With r²SCAN, we obtain for PtPd2Ni5Si4 in Pm a unit cell dimension a of 5.886 angstrom, a lattice constant b of 3.580 angstrom and a unit-cell parameter c of 6.981 angstrom.
Calculations on the (100) facet of SnTe₅ in P2/m, #10 (16.4 Å thick film) with optB86b-vdW yield a theoretical band gap of 0.00 eV.
Calculations on the (110) surface of ScIrCoSn in F-43m (4.4 Å film) with HSE06 yield a net magnetization of 0.25 Bohr magnetons per atom.
Calculations on Bi (elemental bismuth) in P6₃/mmc, #194 with PBEsol yield an electronic density of states near the Fermi level (within about 0.4 eV) of 0.333 states/eV per atom.
With vdW-DF-cx, we obtain for NbVRh₂In in I4mm, #107 a theoretical band gap of 0.00 eV.
With HSE06, we obtain for Zr₃Zn₂O in P4₁32, #213 (remark: doubtful: it includes the strain energy of another functional's geometry) an enthalpy of formation of -1.06 eV/atom.
With PBEsol, we obtain for a gallium atom occupying a cadmium lattice site (Ga_Cd) in Pb₃CdS₂Te₂ in Pm, #6 (substitution level 1/4) a substitutional energy of 0.49 eV.
Calculations on an arsenic atom occupying a vanadium lattice site (As_V) in B-divanadium pentoxide in C2/c, #15 (substitution level 1/8) with r²SCAN-L yield a theoretical width of the largest electronic gap close to E_F of 1.820 eV and a theoretical energy gap between occupied and unoccupied states of 1.820 eV. In the lab, V2O5 (Pmmn) shows a band gap of 2.17 eV (n-type, bulk oxide).
Calculations on Sc₄NiPt₃Pd₄Zn₂Cd₂ in Fmm2, #42 with MACE-MPA-0 (machine-learned potential) yield an incompressibility of 127 GPa.
Calculations on the (001) facet of BaScCuTe₃ in P2₁/m, #11 (9.2 Å thick film) with PBEsol yield an ionisation energy of 4.68 eV.
With HSE06, we obtain for a sheet of Ga2SeS an ionisation energy of 6.51 eV.
Calculations on a neutral arsenic-on-phosphorus antisite (As_P) (site 2 of 3) in In₈P₃As₅ in R3m, #160 (48-atom host supercell) with r²SCAN yield a mean outward NN displacement Δr around the defect of 0.059 angstrom and a maximum host-atom displacement Δr_max of 0.061 angstrom.
With EAM (force field), we obtain for AlNi6Cu in P4/mmm a mean atomic volume of 11.5 Å3/atom.
With MS1, we obtain for Ta₅Sb₄ in I4/m, #87 (remark: doubtful: it includes the strain energy of another functional's geometry) an enthalpy of formation of -0.19 eV/atom.
Calculations on Al₄N₂PSb in Cm, #8 with TM yield a theoretical band gap of 0.00 eV.
With r²SCAN, we obtain for Pb substituting for Ag in ScAg4 in I4/m (6.25% Pb) an electronic density of states near the Fermi level (within about 0.4 eV) of 0.338 states/eV per atom.